First-principles data

ordered In<sub>0.75</sub>Ga<sub>0.25</sub>N [No. 186], +2% biaxial strain in the (10-10) plane, other dimensions held by GFN1-xTB (tight binding) -> strain-induced change in total energy 7.367 meV atom⁻¹, average in-plane stress (σ<sub>xx</sub> + σ<sub>yy</sub>)/2 (tensile > 0) 3.521 GPa
manganomanganic oxide [No. 43], -1.6% uniaxial strain along [001] by PBEsol -> strain-induced change in total energy 0.711 meV atom⁻¹, applied uniaxial stress (σ > 0 for tension) -1.192 GPa
HfZrTi<sub>2</sub>O<sub>8</sub> [No. 6], -2% uniaxial strain along [001] by MACE-MPA-0+D3(BJ) (machine-learned potential) -> strain-induced change in total energy 0.932 meV atom⁻¹, applied uniaxial stress (σ > 0 for tension) -0.753 GPa
alpha-cristobalite germanium(IV) oxide, -0.8% biaxial strain in the (001) plane by PET-MAD-S 1.6 (machine-learned potential) -> strain-induced change in total energy 0.254 meV atom⁻¹, average in-plane stress (σ<sub>xx</sub> + σ<sub>yy</sub>)/2 (tensile > 0) -0.348 GPa
ordered Cd<sub>0.5</sub>Hg<sub>0.5</sub>Se [No. 160], -1% biaxial strain in the (0001) plane by Stillinger-Weber (force field) -> strain-induced change in total energy 1.768 meV atom⁻¹, average in-plane stress (σ<sub>xx</sub> + σ<sub>yy</sub>)/2 (tensile > 0) -1.029 GPa
Mn<sub>3</sub>Se<sub>2</sub> [No. 99], +4.5% shear strain between [100] and [001] by MACE-MPA-0 (machine-learned potential) -> strain-induced change in total energy 2.283 meV atom⁻¹, shearing stress 0.940 GPa
molybdenum sulfoselenide [No. 12], -2% biaxial strain in the (100) plane by PBE+D3(BJ) -> strain-induced change in total energy 12.39 meV atom⁻¹, average in-plane stress (σ<sub>xx</sub> + σ<sub>yy</sub>)/2 (tensile > 0) -5.337 GPa
CuO [P42/mmc], +1.5% biaxial strain in the (001) plane by PET-OMat-S (machine-learned potential) -> strain-induced change in total energy 2.870 meV atom⁻¹, average in-plane stress (σ<sub>xx</sub> + σ<sub>yy</sub>)/2 (tensile > 0) 2.733 GPa
lead(II) zirconate [No. 62], +3% uniaxial strain along [010], other dimensions held by PET-OMat-S+D3(BJ) (machine-learned potential) -> strain-induced change in total energy 9.156 meV atom⁻¹, applied uniaxial stress (σ > 0 for tension) 6.654 GPa
Fe<sub>6</sub>PtCo [No. 123], -3% biaxial strain in the (110) plane by MACE-MPA-0 (machine-learned potential) -> strain-induced change in total energy 13.11 meV atom⁻¹, average in-plane stress (σ<sub>xx</sub> + σ<sub>yy</sub>)/2 (tensile > 0) -5.074 GPa
SnGe7 [Pmm2], +1.6% biaxial strain in the (001) plane, other dimensions held by PBE -> strain-induced change in total energy 5.129 meV atom⁻¹, average in-plane stress (σ<sub>xx</sub> + σ<sub>yy</sub>)/2 (tensile > 0) 2.026 GPa
cubic K3Bi [Fm-3m], +1% uniaxial strain along [110] by PBEsol -> strain-induced change in total energy 0.174 meV atom⁻¹, applied uniaxial stress (σ > 0 for tension) 0.154 GPa